Calculated properties

bare Ni(111), ordered monolayer of the thiol C8H18S (R-SH → RS* + ½ H2, R = octyl), 4.81 molecules per nm², 1 per cell | BEEF-vdW on rev-vdW-DF2 geometries (remark: not checked against measurements; uncertain by about 0.2 μB) | change in the ferromagnetic slab's spin moment on coating -0.4 μB per molecule